Within r2SCAN with spin–orbit coupling, mobile electrons in YCu2ScTe4 in P2/m (remark: The undoped crystal's own electrons and holes change the coefficient by 10 μV/K or more up to 10¹⁸ per cm³ at 300 K, up to 10¹⁹ at 600 K and up to 10²⁰ at 900 K, and the second set's often at heavier doping and lower temperature too. Those values, of which some even have their sign reversed, hang on the gap, and on giving electrons and holes the same relaxation time. r2SCAN usually makes a gap too narrow. HSE06 gives these bands a gap of 0.49 eV) is found to have a 300 K Seebeck coefficient when doped to 1e+18 carriers per cubic centimeter of -238 uV/K, a 300 K Seebeck coefficient when doped to 1e+19 carriers per cubic centimeter of -183 uV/K, a 300 K Seebeck coefficient when doped to 1e+20 carriers per cubic centimeter of -62 uV/K and a 300 K Seebeck coefficient when doped to 1e+21 carriers per cubic centimeter of -61 uV/K.
Holes in Ga2Se2S in Cc was studied in HSE06 with spin–orbit coupling, where its 300 K Seebeck coefficient when doped to 1e+18 carriers per cubic centimeter equals 577 uV/K, its 300 K Seebeck coefficient when doped to 1e+19 carriers per cubic centimeter equals 380 uV/K, its 300 K Seebeck coefficient when doped to 1e+20 carriers per cubic centimeter equals 190 uV/K and its 300 K Seebeck coefficient when doped to 1e+21 carriers per cubic centimeter equals 63 uV/K.
Within r2SCAN with spin–orbit coupling, holes in NiRhP in P4/nmm (remark: The undoped crystal's own electrons and holes change the coefficient by 10 μV/K or more up to 10²¹ per cm³ at 300 K, up to 10²¹ at 600 K and up to 10²¹ at 900 K, and the second set's often at heavier doping and lower temperature too. Those values, of which some even have their sign reversed, hang on the overlap, and on giving electrons and holes the same relaxation time. r2SCAN can close a real gap) is found to have a 300 K Seebeck coefficient when doped to 1e+18 carriers per cubic centimeter of -6 uV/K, a 300 K Seebeck coefficient when doped to 1e+19 carriers per cubic centimeter of -6 uV/K, a 300 K Seebeck coefficient when doped to 1e+20 carriers per cubic centimeter of -6 uV/K and a 300 K Seebeck coefficient when doped to 1e+21 carriers per cubic centimeter of -6 uV/K.
Within r2SCAN with spin–orbit coupling, mobile electrons in ordered BaGe2.5Si1.5O9 in P-6 is found to have a 300 K Seebeck coefficient when doped to 1e+18 carriers per cubic centimeter of -402 uV/K, a 300 K Seebeck coefficient when doped to 1e+19 carriers per cubic centimeter of -212 uV/K and a 300 K Seebeck coefficient when doped to 1e+20 carriers per cubic centimeter of -68 uV/K.